First-principles data

| Crystal | Symmetry | System | Functional | Cleaving energy [J m⁻²] |
|---|---|---|---|---|
| HgPtCl6 | C2/m | sheet, 2 layers | rVV10 | 0.33 |
| HfZr2S3Se3 | R3 | sheet, 3 layers | HSE06+D3 | 0.25 |
| SnPtS<sub>2</sub>Se<sub>2</sub> | C2/m | freestanding sheet, number of layers: 1 | HSE06+D3 | 0.26 |
| 12H-cadmium(II) iodide | P-3m1 | freestanding sheet, 3 ML | PET-MAD-S 1.6+D3(BJ) (machine-learned potential) | 0.23 |
| Sc<sub>2</sub>S<sub>3</sub> (scandium sesquisulfide) | P-3m1 | freestanding sheet, number of layers: 1 | rev-vdW-DF2 | 0.26 |
| P (phosphorus) | P-3m1 | freestanding sheet, 2 ML | LDA | 0.34 |
| Ca<sub>2</sub>HgBr<sub>6</sub> | C2/m | freestanding sheet, 4 ML | r2SCAN+D3(BJ) | 0.19 |
| NiSe (nickel(II) selenide) | R-3m | freestanding sheet, number of layers: 1 | r2SCAN+D3(BJ) | 0.56 |
| WMo2S6 | Cm | sheet, 2 layers | SevenNet-l3i5+D3(BJ) (machine-learned potential) | 0.56 |
| SnHfSe<sub>3</sub> | P2<sub>1</sub>/m | freestanding sheet, 2 ML | rVV10 | 0.35 |
| In3GaSe4 | Cm | sheet, 2 layers | rVV10 | 0.33 |
| GaTe (gallium(II) telluride) | R-3m | freestanding sheet, 2 ML | r2SCAN+D3(BJ) | 0.26 |